Simulation summary

Formula  Symmetry  Case  Functional  Remark  Highest zone-center phonon [cm⁻¹]
orthorhombic PtNa2O2  Immm, #71  ε = +1.5% along [001], all other strain components zero  PBE  without LO-TO splitting  522